Calculated properties

We ran WC on Cu2CdSnSe4 (copper cadmium tin selenide) (space group No. 25) (remark: doubtful: it includes the strain energy of another functional's geometry) and found that its heat of formation is -0.22 eV/atom.

We ran MACE-MPA-0 (machine-learned potential) on ScBi (scandium bismuthide) (space group No. 221) and found that its heat of formation is -0.43 eV/atom.

When W4Ir3RhCo2 (space group No. 5) is calculated with r2SCAN (remark: doubtful: it includes the strain energy of another functional's geometry), the heat of formation is -0.05 eV/atom.

We ran rMS-RPBEl on K2Pd (space group No. 191) and found that its heat of formation is 0.38 eV/atom.